Simulation summary

compound, space group, case, functional, remark, result
γ′-Co3Ta, -, "(311) slab, 5.4 Å film", HSE, -, density of states within about 0.2 eV of the Fermi level 0.211 states/eV per atom; spin polarisation near the Fermi level 11.60 %; largest spin moment on one atom 2.021 μB
In5Au3Sb, Imm2, "(010) slab, 20.9 Å film", HSE, -, density of states within about 0.2 eV of the Fermi level 0.309 states/eV per atom
Ga2ZnV, I-4m2, "(100) slab, 3.6 Å film", GGA-PBEsol, "doubtful: the cells may be in different spin or electronic states, so their differences needn't come from the stated change", density of states within about 0.2 eV of the Fermi level 1.234 states/eV per atom
MoCS, Cmc21, -, r2SCAN-L, -, density of states within about 0.2 eV of the Fermi level 0.210 states/eV per atom
FeCoPtNi, R3m, "(11-20) surface, 5.2 Å film", HSE, "doubtful: the run may have ended in a false, metastable or unconverged electronic or spin state", density of states within about 0.2 eV of the Fermi level 0.325 states/eV per atom; spin polarisation near the Fermi level -1.02 %; largest spin moment on one atom 3.408 μB
Al3CuAg3, I4mm, "(110) slab, 6.3 Å film", HSE, doubtful, density of states within about 0.2 eV of the Fermi level 0.275 states/eV per atom
Al2Mo2Ti, P4/mbm, "(100) slab, 10.1 Å film", r²SCAN, -, density of states within about 0.2 eV of the Fermi level 0.639 states/eV per atom
AgAu4Ni, P4/mmm, "(101) slab, 11.1 Å film", r²SCAN, -, density of states within about 0.2 eV of the Fermi level 0.647 states/eV per atom